Simulation summary

When InGa3AlSb5 (Cm) (ε_[1-100] = +3%, uniaxial) is calculated with r2SCAN, the longest In–neighbour distance in the first coordination sphere is 2.827 Å and the average lateral strain is -0.654 %.